Computed values

Pd6Au5Ag [P2/m] | HSE06 | enthalpy of formation -0.1 eV per atom
PNbO4 [C2/c] | TASK | computed Eg (direct) 2.965 eV
GaAl2B5N8 [P3m1] | r2SCAN+D3(BJ)-ATM | atomic volume 11 Å3/atom
indium sulfide InS [Pnnm] | mBJ (remark: doubtful) | extinction coefficient κ (λ = 589 nm) 0.000
Nb4WSe10 [R3m] | GFN1-xTB (tight binding) | electronic density of states near the Fermi level (within about 0.4 eV) 0.863 states/eV per atom
Co4PtRh3 [R3m] | PBEsol+DMFT | largest paramagnetic-state d-shell local moment at long times 1.080 μB | largest instantaneous d-shell magnetic moment 1.727 μB | quasiparticle mass enhancement 2.232
ZrPo [P63/mmc] | rev-vdW-DF2 (remark: without LO-TO splitting) | highest-frequency Γ mode without LO–TO splitting 175 cm-1
Li2Pb2STeF2 [P4mm] | r2SCAN+rVV10 (remark: doubtful: two programs disagree under rev-vdW-DF2) | cell length c 9.204 Å | mean Pb-site bond distance (CN = 4) 2.533 Å
YPd4Cu2Si [R-3m], -0.75% biaxial strain in the (0001) plane | HSE06 | computed electronic band gap 0.0 eV
Ca2In intermetallic [P-62m] | r2SCAN+rVV10 | computed electronic band gap 0.0 eV
In2Si2P3Br3, sheet | WC (remark: doubtful) | EA 4.2 eV
Al2Cu2GeO6 [C2/m] | PBEsol | mean Cu-site bond distance (CN = 4) 2.337 Å
TiZr3S6Se2 [R-3m] | PET-OMAD-S (machine-learned potential) | shear modulus (VRH average) 26.93 GPa | modulus of elasticity (Hill average) 66.49 GPa | second-order elastic constant C11 74.89 GPa | second-order elastic constant C12 20.32 GPa | second-order elastic constant C13 23.17 GPa | second-order elastic constant C33 95.69 GPa
platinum germanide Pt2Ge [P63/mmc] | HSE06 | electronic density of states near the Fermi level (within about 0.2 eV) 0.358 states/eV per atom
ScAgTe2 [P3m1] | MS-PBEl | atomic volume 29 Å3/atom
nickel cobalt germanide NiCo6Ge [P-6m2] | HSE06 | total magnetic moment per atom 1.5 μB per atom
HgAg2GeSe3Te [Cm] | SG4 | computed electronic band gap 0.0 eV
mercury zinc sulfide Hg2Zn5S7 [I-4m2], -3% biaxial strain in the (001) plane | DD-PBE0 | computed Eg (direct) 1.703 eV
W4Ru3Ir [Fmm2] | r2SCAN | atomic volume 15 Å3/atom
Fe4IrPdGe2 [P-4m2] | HSE06 | computed electronic band gap 0.0 eV
magnesium aluminum oxide MgAl10O16 [R3m], -0.8% uniaxial strain along [1-100] | GW (G₀W₀@r2SCAN) | computed electronic band gap 7.6 eV
barium lanthanum cobalt oxide Ba2LaCoO6 [Fm-3m], -1% biaxial strain in the (001) plane | r2SCAN+SOC | electronic density of states near the Fermi level (within about 0.2 eV) 0.524 states/eV per atom | largest on-site spin moment 1.474 μB | magnitude of the largest atomic orbital magnetic moment 0.085 μB
yttrium scandium indium nitride YSc4InN6 [P2/m] | PBEsol | atomic volume 12 Å3/atom
LiVPtHg [F-43m] | RPA@r2SCAN | enthalpy of formation -0.2 eV per atom
Al4In2AsPSb4 [Cm] | PBEsol | atomic volume 28 Å3/atom
hafnium tin selenide Hf2Sn3Se10 [C2/m], +1.5% biaxial strain in the (001) plane, other dimensions held | rev-vdW-DF2 | electronic density of states near the Fermi level (within about 0.4 eV) 0.342 states/eV per atom | strain-induced change in total energy 2.841 meV atom⁻¹ | mean biaxial stress (tension positive) 1.181 GPa
BaCa2Cu2In2 intermetallic [R-3m] | optPBE-vdW | electronic density of states near the Fermi level (within about 0.2 eV) 0.854 states/eV per atom
calcium iron silicide CaFeSi2 [Cmcm], at 2.5 GPa | MACE-MPA-0 (machine-learned potential) | atomic volume 17 Å3/atom
lithium barium niobium oxide Li2BaNb2O7 [I4/mmm] | LDA | enthalpy of formation -3.1 eV per atom
Ge6TeSe3S2 [P1], -1% biaxial strain in the (001) plane | PBEsol | maximum distance from Ge to its first-shell neighbors 3.170 Å | strain perpendicular to the (001) plane 0.686 %
Cu3SbTe4 [P-43m] | MACE-MPA-0 (machine-learned potential) | shear modulus (VRH average) 11.82 GPa | modulus of elasticity (Hill average) 32.59 GPa | second-order elastic constant C11 56.17 GPa | second-order elastic constant C12 38.82 GPa | second-order elastic constant C44 14.55 GPa | Poisson's ratio νH in the Hill approximation 0.378
NbHf2S5Te [P3m1] | rVV10 (remark: without LO-TO splitting) | highest-frequency Γ mode without LO–TO splitting 338 cm-1